Simulation summary

compound & symmetry & case & theory & remark & top optical phonon [cm⁻¹] \\
\hline
AgPbTeF & P4/nmm & P = 1.5 GPa & r²SCAN & without LO-TO splitting & 238 \\
LaNiAs & I4$_1$md & - & MACE-MPA-0 (machine-learned potential) & without LO-TO splitting & 210 \\
Pt$_2$PdAl & Fmmm & - & MACE-MPA-0 (machine-learned potential) & without LO-TO splitting & 298 \\
CdZn$_3$O$_4$ & R3m & -2.4% (11$\bar{2}$0) biaxial strain, out-of-plane dimension fixed & SevenNet-l3i5 (machine-learned potential) & without LO-TO splitting & 585 \\
Na$_2$SrPbI$_6$ & R3 & - & r²SCAN & without LO-TO splitting & 140 \\
HgMg$_3$SeTe$_3$ & P3m1 & - & r²SCAN & without LO-TO splitting & 298 \\
NaLa2RuO6 & C2/m & - & SevenNet-l3i5 (machine-learned potential) & not the ground state; without LO-TO splitting & 640 \\
SnGeSiO$_6$ & P312 & -4.5% (0001) biaxial strain, out-of-plane dimension fixed & rigid-ion Morse (force field) & without LO-TO splitting & 1007 \\
ZrGaCd$_2$ & I4/mmm & at the lattice parameters of ZrGaTl$_2$ & PET-OMAD-S (machine-learned potential) & without LO-TO splitting & 161 \\
Ga$_5$PAsSb$_3$ & R3m & +1.5% uniaxial deformation along [11$\bar{2}$0] & r²SCAN & without LO-TO splitting & 344 \\
AlBAs$_2$ & R3m & +1% isotropic strain within the (0001) plane & PBEsol & without LO-TO splitting & 631 \\
Cs$_2$Ba$_2$BiSb & P$\bar{4}$m2 & - & HSE06 & without LO-TO splitting & 102 \\
Al$_3$B$_2$As$_5$ & Imm2 & at the lattice parameters of Ga$_3$B$_2$As$_5$ & PBEsol & without LO-TO splitting & 613 \\
Heusler NbCo$_2$Al & Fm$\bar{3}$m & +1.6% isotropic strain within the (001) plane & MACE-MPA-0 (machine-learned potential) & without LO-TO splitting & 340 \\
GaAlB$_3$N$_5$ & R3m & - & PET-OMAD-S (machine-learned potential) & without LO-TO splitting & 1200 \\
Ag$_2$AsGaO$_4$ & P$\bar{3}$m1 & - & HSE06 & without LO-TO splitting & 668 \\